amorphous InGaZnO4 with 6.9 OH per nm², band of the bend of OH bonded to In and Zn (mixed with the Ga-O stretch of O bonded to Ga and Si; the lower in wavenumber of 2 such; one mode per cell) at the reacting site after the step O-H* + O-SiH2(NHtBu)* → (O)2SiH2* + tBuNH2 (earlier: SiH2(NHtBu)2 binds at O-H and loses NHtBu as tBuNH2), 1.2 nm² cell; rev-vdW-DF2 (remark: such values missed their lab check in r2SCAN+rVV10; one small patch, and a learned potential made the glass; the product may have lower forms; less sure, as it couples to atoms that were held); ν̃_harm 591 cm⁻¹
Si(100)-(2×1), with one H on each dimer atom, band of the Mo-Cl stretch of Cl bonded to Mo (one mode per cell) at the reacting site after the step Si-H* + MoOCl4 → Si-MoOCl3* + HCl, 1.2 nm² cell; GGA-PBEsol (remark: the product may have lower forms); ν̃_harm 398 cm⁻¹
m-hafnium(IV) oxide, carbon incorporated on the oxygen sublattice paired with scandium incorporated on the hafnium sublattice (C_O–Sc_Hf), charge 0, at a 3-fold site of O, C1 symmetry, local vibrational mode: the only one, mainly a stretch of O-C; HSE06 at r2SCAN's lattice (remark: its lab check passed, but had no case like this); ν_harm 1092 cm⁻¹
2H-tungsten(IV) selenide, chlorine incorporated on the selenium sublattice paired with oxygen incorporated on the selenium sublattice (Cl_Se–O_Se), 2H polytype, at the measured lattice, charge 0, Cs symmetry, local vibrational mode: the highest of 4, mainly a stretch of W-O; r²SCAN; ν_harm 511 cm⁻¹; harmonic wavenumber for a supercell of 72 lattice sites with single-k-point sampling 511 cm⁻¹; ω_harm (¹⁶O→¹⁸O at defect O) 483 cm⁻¹
4H-SiC [P63mc], vanadium (V, which isn't a vacancy) on Si's site next to interstitial H, 4H polytype, charge -1, nearly C3v symmetry, local vibrational mode: the 3rd highest of 3; PBEsol at r2SCAN's lattice; ν_harm 1176 cm⁻¹
diamond-cubic germanium [#227], substitutional bismuth dopant paired with an interstitial hydrogen atom (Bi_Ge–H_i), at the measured lattice, charge 0, C3v symmetry, local vibrational mode: the highest of 2, mainly a stretch of Ge-H; GGA-PBEsol (remark: the cell may be too small); harmonic wavenumber for a supercell of 64 lattice sites with single-k-point sampling 1674 cm⁻¹
pristine AlN(10-10), band of the Si-N stretch of N bonded to three Al and Si (mixed with the symmetric Al-N stretch of N bonded to three Al and Si; skeletal bend at Al bonded to four N; one mode per cell) at the reacting site after the step SiMe3(NMe2) → SiMe3* + NMe2*, lateral cell size 0.9 nm²; r2SCAN+rVV10 (remark: the product may have lower forms); ν̃_harm 798 cm⁻¹
Mo(110) with no preadsorbed species, band of the bend of CH bonded to two C and Mo (the 6th highest in wavenumber of 6 such; 2 modes per cell) at the reacting site after the step aniline → NHPh* + H* (aniline dissociates at a bond to H), lateral cell size 1.1 nm²; rev-vdW-DF2 (remark: such values missed their lab check in r2SCAN+rVV10; the product may have lower forms); harmonic band position averaged over modes with intensities as weights 685 cm⁻¹
bare Ir(111), band of the O-H stretch of weakly hydrogen-bonded OH bonded to two Ir (one mode per cell) at the reacting site after the step H2O → OH* + H* (H2O dissociates at a bond to H), 1.0 nm² cell; rev-vdW-DF2 (remark: such values missed their lab check in r2SCAN+rVV10; the product may have lower forms); ν̃_harm 3461 cm⁻¹
α-cristobalite SiO2(101) surface with 4.9 single silanol groups per nm², band of the O-H stretch of hydrogen-bonded OH bonded to Al and Si (one mode per cell) at the reacting site after the step Al-O-H* + Hf(NMe2)4 → Al-O-Hf(NMe2)3* + HNMe2 (earlier: AlMe3 monomer binds at O-H and loses Me as CH4, then H2O replaces the grafted group's Me with OH, releasing CH4 (twice)), lateral cell size 1.6 nm²; r2SCAN+rVV10 (remark: such values missed their lab check in r2SCAN+rVV10; the product may have lower forms); ν̃_harm 3363 cm⁻¹; harmonic wavenumber after deuteration (H → D) 2451 cm⁻¹
ordered Hf0.5Zr0.5O2 [#7], nitrogen incorporated on the oxygen sublattice paired with scandium incorporated on the hafnium sublattice (N_O–Sc_Hf), polar orthorhombic phase, Hf and Zr in alternate (001) planes, charge 0, at a 3-fold site of O, C1 symmetry, local vibrational mode: the only one, mainly a stretch of O-N; RPBE at r2SCAN's lattice (remark: its lab check passed, but had no case like this; may lie within the host's longitudinal optical band); ν_harm 782 cm⁻¹
wurtzite GaN [P63mc], Na on Ga's site, charge -1, Cs but nearly C3v symmetry, local vibrational mode: the 2nd highest of 8, mostly of atoms other than the defect's Na; HSE06 at r2SCAN's lattice (remark: may lie within the host's longitudinal optical band); ν_harm 766 cm⁻¹
α-Al2O3 [R-3c], C on Al's site next to La on Al's site, charge +1, C1 symmetry, local vibrational mode: the 3rd highest of 3, mostly of atoms other than the defect's C; PBEsol at r2SCAN's lattice (remark: its lab check passed, but had no case like this); ν_harm 1043 cm⁻¹
wurtzite zinc monoxide [#186], nitrogen incorporated on the oxygen sublattice paired with an interstitial lithium atom (N_O–Li_i), charge 0, Cs symmetry, local vibrational mode: the highest of 6, shared by the defect's Li and N; RPBE at r2SCAN's lattice (remark: its lab check passed, but had no case like this); ν_harm 660 cm⁻¹
Ru(0001) with no preadsorbed species, band of the C-H stretch of CH3 bonded to Si (the lower in wavenumber of 2 such; one mode per cell) at the reacting site after the step SiMe3* → SiMe2* + Me* (earlier: SiMe3(NMe2) dissociates at its bond to NMe2), lateral cell size 1.0 nm²; rev-vdW-DF2 (remark: such values missed their lab check in r2SCAN+rVV10; the product may have lower forms); ν̃_harm 2664 cm⁻¹
rock-salt magnesium monoxide, boron incorporated on the magnesium sublattice paired with scandium incorporated on the magnesium sublattice (B_Mg–Sc_Mg), charge 0, C1 symmetry, local vibrational mode: the highest of 2; RPBE at r2SCAN's lattice (remark: its lab check passed, but had no case like this); ν_harm 829 cm⁻¹